r2SCAN+U predicts that orthorhombic Rb₂MnO₃ [Cmcm, no. 63] has a volume of 17 Å³ per atom.
r2SCAN + SOC gives monoclinic Cs₂NaInBr₄ [P2/m, no. 10] a spin-orbit-induced spin splitting in the valence band of 0.00 meV, a valence-band spin-splitting coefficient α of 0.00 eV Å, a conduction band spin-splitting energy of 0.00 meV and a coefficient α of the linear-in-k spin splitting in the conduction band of 0.00 eV Å.
r2SCAN+rVV10 gives tetragonal ordered Y₂Sn₀.₅Ge₀.₅Te [I4̄m2, no. 119] a Te 5p partial density of states at the Fermi level per eV per Te atom of 0.046.
r2SCAN meta-GGA gives monoclinic NaInGe₂O₆ [C2/c, no. 15] an average Bader volume per Na atom of 7.5 Å^3, an average Bader volume per In atom of 12.0 Å^3, an average Bader volume per Ge atom of 8.1 Å^3 and an average Bader volume per O atom of 14.8 Å^3.
r2SCAN meta-GGA predicts that K2Ca2WO6 [C2/m] has a me* at 8° from [101] of 1.6 m₀, an electron mass parallel to the b-axis of 1.9 m₀ and a me* at 2° from [101̄] of 3.1 m₀.
r2SCAN meta-GGA predicts that La2Zn4GaSi3 [P-4m2] has an average Bader charge of La of 1.49 e, an average Bader charge of Zn of -0.08 e, an average Bader charge of Ga of -0.34 e and an average Bader charge of Si of -0.78 e.
r2SCAN meta-GGA gives iridium-193 Mössbauer spectra of orthorhombic V₂RhIr₅ [Amm2, no. 38] a mean IS (vs. metallic Ir) of 0.79 mm/s.
r2SCAN meta-GGA gives monoclinic Cs₂Rb₃TlF₆ [C2/m, no. 12] a ΔEf of -2.7 eV atom⁻¹.